an O vacancy near the interface of SiO2 on Si(001), 3.1 Å into the amorphous SiO2 from interface 2, at a site bonded to 2 Si; hybrid DFT (HSE06) (remark: one site in one model; this method missed its lab check); A_iso(29Si) of the atom with the highest spin population, q = +1 -1247.4 MHz